KAg<sub>3</sub>ZrSe<sub>2</sub>S<sub>2</sub> [Cmm2], (001) in-plane biaxial strain of +2% by rev-vdW-DF2 -> theoretical electronic band gap 1.0 eV
NbPt<sub>4</sub>Se<sub>8</sub>Te<sub>2</sub> [P3m1], (0001) in-plane biaxial strain of +0.8% by rVV10 -> theoretical electronic band gap 0.0 eV
Cs<sub>2</sub>Pt<sub>4</sub>SeS<sub>5</sub> [Cm] by evGW0@r2SCAN -> theoretical electronic band gap 2.3 eV
C4H7I2NS2 [Cc], +2.4% uniaxial strain along [010] by hybrid DFT (HSE06) -> theoretical electronic band gap 3.2 eV
Ti<sub>2</sub>RuNi<sub>2</sub>Si<sub>5</sub> [I4mm], ordered I4mm structure with 69% unlike-atom pairs by DFT-PBEsol -> theoretical electronic band gap 0.0 eV
ordered Ba<sub>0.25</sub>Ca<sub>0.75</sub>O [Cmmm] by DFT (r2SCAN) -> theoretical electronic band gap 3.2 eV
KLiCrO<sub>4</sub> [I-4], (001) in-plane biaxial strain of +2% by HSE03 -> theoretical electronic band gap 4.3 eV
Mg<sub>4</sub>MnCd<sub>3</sub>S<sub>4</sub>Te<sub>4</sub> [Cm], uniaxially strained by +4.5% along [010] by TASK -> theoretical electronic band gap 2.7 eV
cesium vanadium trichloride (CsVCl<sub>3</sub>) [P6<sub>3</sub>/mmc], (0001) in-plane biaxial strain of +0.5% by DFT (r2SCAN) (remark: doubtful: the run may have ended in a false, metastable or unconverged electronic or spin state) -> theoretical electronic band gap 0.0 eV
C5H13N3O3 [P-1], -2% biaxial strain in the (001) plane by r2SCAN0 -> theoretical electronic band gap 6.8 eV
Hf4ZrN4 [I4/m], -1.5% biaxial strain in the (001) plane by optB88-vdW -> theoretical electronic band gap 0.0 eV
Sc<sub>2</sub>MnTeO<sub>8</sub> [Cmmm], antiferromagnetic order between adjacent (001) planes by TPSSh -> theoretical electronic band gap 2.2 eV
Rb<sub>2</sub>MnF<sub>5</sub> [P4/mmm], at the lattice parameters of Cs<sub>2</sub>MnF<sub>5</sub> by LDA+U -> theoretical electronic band gap 1.9 eV
Hf5As4 [I4/m] by DFT-PBEsol -> theoretical electronic band gap 0.0 eV
SbGaO<sub>2</sub>Se [P4mm] by DFT-PBEsol -> theoretical electronic band gap 0.5 eV
Na2CdBr4 [Cmmm] by DFT (r2SCAN) -> theoretical electronic band gap 3.8 eV